Computed values

With DFT-HSE06, we obtain for W replacing Si in 4H-carborundum (on the 2a site with 4 C neighbours at a mean 1.88 Å) a full width at half maximum of the emission band at room temperature for hole capture at charge 0 of 0.43 eV.